First-principles data

Q: What does r²SCAN+U give for NaFe3(SO4)2(OH)6 (C2)?
A: The electron effective mass at 12° from the normal to the ab plane is 48 m₀.

Q: What does r2SCAN give for La12MgNi5 (Immm)?
A: The density of states at the Fermi energy is 0.91 per eV per atom.

Task: estimate the HSE06 result for La3WO7 (P21/m).
Answer: calculated minimum direct band gap 1.55 eV

Task: estimate the r2SCAN result for CaMgAuAl (C2/m).
Answer: mean Bader effective charge QB of Ca 1.36 e, mean Bader effective charge QB of Mg 1.05 e, mean Bader effective charge QB of Au -3.16 e and mean Bader effective charge QB of Al 0.76 e

Q: What does r2SCAN give for HgIn8 (I4/mmm)?
A: The Hg–In nearest-neighbor distance is 3.23 Å and the smallest indium–indium separation d_min is 3.23 Å.

Q: What does r2SCAN give for Sc2PdSn2 (C2/m)?
A: The magnetisation μ0M is 0.029 T and the P(EF) is 18 %.

Task: estimate the r²SCAN+rVV10 result for Y4SiSb2 (I-42d).
Answer: on-site magnetic moment m_Y 0.19 μ_B and on-site magnetic moment m_Si -0.05 μ_B

Task: estimate the r2SCAN result for La4PdS7 (C2/m).
Answer: electron occupation of the 5d subshell per lanthanum atom 1.7, electron occupation of the 4f subshell per lanthanum atom 0.2, occupied La 4f band centre relative to EF -1.28 eV, electron occupation of the 4d subshell per palladium atom 8.9, occupied Pd 4d band centre relative to EF -2.49 eV and electron occupation of the 3p subshell per sulfur atom 4.7

Task: estimate the r2SCAN result for Sr2MgZn3Ge4 (P-4m2).
Answer: Vzz(Sr) 2.28 ×10²¹ V/m², ηQ(Sr) 0.37, Sr quadrupolar coupling magnitude 16.8 MHz, highest NQR transition frequency for Sr 2.77 MHz, Vzz(Mg) -0.77 ×10²¹ V/m² and ηQ(Mg) 0.00

Task: estimate the r²SCAN+rVV10 result for Ag3SbCl8 (C222).
Answer: mean Bader effective charge QB of Ag 0.61 e, mean Bader effective charge QB of Sb 2.31 e and mean Bader effective charge QB of Cl -0.52 e

Q: What does r²SCAN+U+rVV10 give for Tl3Mn2PdCl9 (P-3m1)?
A: The Mn–Cl nearest-neighbor distance is 2.47 Å, the Pd–Cl nearest-neighbor distance is 2.50 Å and the Tl–Cl nearest-neighbor distance is 3.47 Å.

Q: What does r2SCAN give for Ca3Cu4Ga4 (I-43m)?
A: The interband imaginary permittivity ε″ at 3 eV is 8.7 and the interband imaginary permittivity ε″ at 5 eV is 6.5.

Task: estimate the r²SCAN+rVV10 result for Ba3PAt2 (C2/m).
Answer: Vzz(P) 0.39 ×10²¹ V/m² and ηQ(P) 0.10

Q: What does r2SCAN give for Y2TiRh4P3 (P-4m2)?
A: The reflectance dip wavelength is 660 nm and the minimum reflectance of the dip is 43 %.

Task: estimate the r2SCAN result for Ba3Ir(CN)3 (P63/m).
Answer: electron occupation of the 5p subshell per barium atom 5.9, centre of gravity of the occupied Ba 5p states with respect to the top of the valence band -13.87 eV, electron occupation of the 5d subshell per iridium atom 7.8, centre of gravity of the occupied Ir 5d states with respect to the top of the valence band -3.64 eV, electron occupation of the 2p subshell per carbon atom 2.8 and centre of gravity of the occupied C 2p states with respect to the top of the valence band -5.93 eV

Task: estimate the r2SCAN result for BaSr3Al8 (R3m).
Answer: mean Bader effective charge QB of Ba 0.94 e, mean Bader effective charge QB of Sr 1.22 e and mean Bader effective charge QB of Al -0.57 e

Task: estimate the r2SCAN result for Sr2IrPtAl4 (Amm2).
Answer: reflectance dip wavelength 400 nm and minimum reflectance of the dip 34 %

Task: estimate the r2SCAN result for Sc2TaCo3 (Cmmm).
Answer: Ta–Co nearest-neighbor distance 2.58 Å and Sc–Co nearest-neighbor distance 2.70 Å

Q: What does r2SCAN give for PtTi6N4 (Cmcm)?
A: The width of the hyperbolic region is 0.00 eV and the average interband ε₂ between 800 and 2500 nm is 43.

Task: estimate the r²SCAN+rVV10 result for TlZnInS3 (P21/m).
Answer: mh* (∥ a) 0.43 m₀, hole effective mass along b 0.81 m₀ and out-of-plane hole effective mass (⊥ ab) 8.1 m₀

Task: estimate the r2SCAN result for AgGa4 (Imma).
Answer: mean Bader effective charge QB of Ag -0.21 e and mean Bader effective charge QB of Ga 0.05 e

Q: What does r2SCAN give for W2Rh3Ir3 (Amm2)?
A: The real part of the dielectric function at 633 nm is 21 and the imaginary part of the relative permittivity at 633 nm is 38.

Q: What does r2SCAN give for W6Mo5Fe (P-1)?
A: The mean W Bader volume is 16.5 Å^3, the mean Mo Bader volume is 15.1 Å^3 and the mean Fe Bader volume is 12.1 Å^3.

Q: What does r2SCAN give for MnGe2Te2F2 (P-4m2)?
A: The Ge–F nearest-neighbor distance is 2.39 Å and the Mn–Te nearest-neighbor distance is 2.71 Å.

Task: estimate the r²SCAN+rVV10 result for C15H15IN2O4 (Cc).
Answer: C–I nearest-neighbor distance 2.10 Å

Q: What does r2SCAN give for LaRhPdAu (Pmmm)?
A: The elastic stiffness constant C11 is 172 GPa, the elastic stiffness constant C12 is 100 GPa, the elastic stiffness constant C13 is 98.7 GPa, the elastic stiffness constant C22 is 181 GPa, the elastic stiffness constant C23 is 102 GPa and the elastic stiffness constant C33 is 170 GPa.

Task: estimate the r2SCAN result for YCuSi (P63/mmc).
Answer: rigidity modulus 61.5 GPa, E 153 GPa, Poisson's ratio 0.25, mass per unit volume 5.37 g/cm3, B 97.5 GPa and universal anisotropy index A^U 0.70

Task: estimate the r²SCAN shifted to the HSE06 gap result for Hg2O2HBr (Cmmm).
Answer: refractive index na at 589 nm 2.24, nb(589 nm) 2.20 and refractive index for 589 nm light polarised parallel to the c-axis 2.00

Task: estimate the r²SCAN+rVV10 result for Rb3AlAs2 (Ibam).
Answer: Al–As nearest-neighbor distance 2.54 Å, smallest rubidium–rubidium separation d_min 3.36 Å and Rb–As nearest-neighbor distance 3.38 Å

Task: estimate the r²SCAN+U+rVV10 shifted to the HSE06 gap result for C8H14CoO12 (P-1).
Answer: refractive index in the long-wavelength limit 1.69, ε∞ 2.86, real refractive index (589 nm) 1.73, long-wavelength birefringence 0.413, birefringence at 589 nm 0.474 and Abbe number 22

Task: estimate the r2SCAN result for BaPtSn2Si (I4mm).
Answer: Drude plasma energy ħΩ_p 4.04 eV, RMS Fermi velocity 7.18 ×10⁵ m/s, bulk resistivity × electron mean free path 22.6 ×10⁻¹⁶ Ω m², ωp,min 3.94 eV, Drude plasma energy (maximum over directions) 4.09 eV and best-axis ρλ 22.3 ×10⁻¹⁶ Ω m²

Task: estimate the r²SCAN+rVV10 result for C10H14CdN4O4 (P-1).
Answer: elastic stiffness constant C45 0.6 GPa, elastic stiffness constant C46 -1.2 GPa and elastic stiffness constant C56 2.7 GPa